DFT results

Cd3In2Se6 (R3, #146), selenium monovacancy by the study of a defect in DD-RSH-CAM (with r2SCAN+rVV10's lattice and size correction) → depth of the deepest anion vacancy level from the nearest band edge (DD-RSH-CAM) 1.02 eV